Calculations on NbCo3NiAg [R3m] with DFT-r2SCAN yield a net magnetic moment μ of 0.7 Bohr magnetons per atom.

With DFT (LDA), we obtain for intermetallic PtNi4 [I4/m] a net magnetic moment μ of 0.6 Bohr magnetons per atom.

With DFT (LDA), we obtain for Ti2Co [I4/mmm] a net magnetic moment μ of 0.0 Bohr magnetons per atom.

Calculations on intermetallic Hf2MnRh(110) surface [P4/mmm] (8.9 Å film) with DFT-PBEsol yield a net magnetic moment μ of 0.3 Bohr magnetons per atom.

Calculations on the (11-20) surface of FeCo5Pd2 [P3m1] (5.1 Å film) with DFT-PBEsol yield a net magnetic moment μ of 1.5 Bohr magnetons per atom.

With GAM, we obtain for FeSO4(100) surface [Pmn21] (5.9 Å film) (remark: not the ground state) a net magnetic moment μ of 0.7 Bohr magnetons per atom.

With AM05, we obtain for intermetallic CrPd8 [I4/mmm] a net magnetic moment μ of 0.3 Bohr magnetons per atom.

Calculations on intermetallic ScCo2 [P63/mmc] with DFT-HSE06 yield a net magnetic moment μ of 0.9 Bohr magnetons per atom.

With rMS-RPBEl, we obtain for FeCu4Se2S2 [Fmm2] a net magnetic moment μ of 0.4 Bohr magnetons per atom.

With DFT-HSE06, we obtain for the (100) surface of EuGa4 [I4/mmm] (8.6 Å film) a net magnetic moment μ of 1.4 Bohr magnetons per atom.

With DFT-r2SCAN, we obtain for MnNiSn [F-43m] a net magnetic moment μ of 1.2 Bohr magnetons per atom.

Calculations on intermetallic Fe5Pt3Pd2(101) surface [P4/mmm] (10.6 Å film) with DFT-r2SCAN yield a net magnetic moment μ of 1.8 Bohr magnetons per atom.

With DFT-r2SCAN, we obtain for intermetallic Co2NiGa3(110) surface [P4/mmm] (7.9 Å film) a net magnetic moment μ of 0.3 Bohr magnetons per atom.

Calculations on intermetallic Pt3Ni(110) surface [Pmmm] (6.6 Å film) with EV93 yield a net magnetic moment μ of 0.5 Bohr magnetons per atom.

Calculations on intermetallic VAl5(10-10) surface [P6322] (12.6 Å film) with DFT (LDA) yield a net magnetic moment μ of 0.2 Bohr magnetons per atom.

With DFT-HSE06, we obtain for a (010) slab of NbCrTe5 (niobium chromium telluride) [P21/m] (9.6 Å film) a net magnetic moment μ of 0.4 Bohr magnetons per atom.